DFT results

Q: What does r2SCAN with HSE06 band edges give for a substitutional carbon impurity at the gallium site in luzonite Ga0.75Al0.25As (P-43m) (ordered alloy, chemical potentials referenced to the elemental phases) (remark: not checked against measurements)?
A: The defect formation energy at mid-gap is 4.98 eV and the equilibrium charge state for a mid-gap Fermi level is 1 e.

Q: What does HSE06 hybrid DFT give for a substitutional lead impurity at the zinc site in ordered Mg0.125Zn0.875Se (F-43m) (ordered alloy, Wyckoff 4b, NN: 4 Se, d_avg = 2.47 Å, Δμ_i = 0 vs. pure elements) (remark: not checked against measurements)?
A: The defect formation energy at mid-gap is 1.97 eV, the equilibrium charge state for a mid-gap Fermi level is 0.00 e, the defect formation energy at the valence band maximum (q = +2) is 0.54 eV, the defect formation energy at the valence band maximum (q = +1) is 0.96 eV and the defect formation energy at the valence band maximum (q = 0) is 1.97 eV.

Task: estimate the r2SCAN+rVV10 with HSE06 band edges result for a substitutional tantalum impurity at the magnesium site in ordered Mg0.75Cd0.25Te (P-43m) (ordered alloy, chemical potentials referenced to the elemental phases) (remark: not checked against measurements).
Answer: defect formation energy at mid-gap 3.71 eV and equilibrium charge state for a mid-gap Fermi level 1 e

Q: What does r2SCAN with HSE06 band edges give for a substitutional antimony impurity at the magnesium site in ordered Mg0.25Zn0.75Se (P-43m) (ordered alloy, chemical potentials referenced to the elemental phases) (remark: not checked against measurements)?
A: The defect formation energy at mid-gap is 3.83 eV and the equilibrium charge state for a mid-gap Fermi level is 1 e.

Q: What does rev-vdW-DF2 with HSE06 band edges give for interstitial Li in BiSbTe3 (P2/m) (an ordered alloy, with the pure elements as reservoirs) (remark: an unsure finite-size correction; a lower state may be missing; not checked against measurements)?
A: The defect formation energy at mid-gap is -1.15 eV and the equilibrium charge state for a mid-gap Fermi level is 1 e.

Task: estimate the r2SCAN with HSE06 band edges result for interstitial lithium in rhombohedral yttrium oxyfluoride (Δμ_i = 0 for all elements, relative to the elemental phases) (remark: a lower state may be missing; not checked against measurements).
Answer: defect formation energy at mid-gap -0.50 eV and equilibrium charge state for a mid-gap Fermi level 1 e

Task: estimate the HSE06 hybrid DFT result for a substitutional manganese impurity at the silicon site in silicon carbodiimide nitride (Aea2) (Δμ_i = 0 for all elements, relative to the elemental phases) (remark: a hybrid suits this metal reservoir poorly; not checked against measurements).
Answer: defect formation energy at mid-gap 2.78 eV, equilibrium charge state for a mid-gap Fermi level -1 e, defect formation energy at the valence band maximum (q = +1) 3.27 eV, defect formation energy at the valence band maximum (q = 0) 3.96 eV, defect formation energy at the valence band maximum (q = -1) 5.67 eV and defect formation energy at the valence band maximum (q = -2) 8.70 eV

Q: What does HSE06 hybrid DFT give for Sn on As's site in Al4Sb3As (P-43m) (an ordered alloy, with the pure elements as reservoirs) (remark: not checked against measurements)?
A: The defect formation energy at mid-gap is 1.72 eV, the equilibrium charge state for a mid-gap Fermi level is -1 e, the defect formation energy at the valence band maximum (q = 0) is 2.14 eV and the defect formation energy at the valence band maximum (q = -1) is 2.43 eV.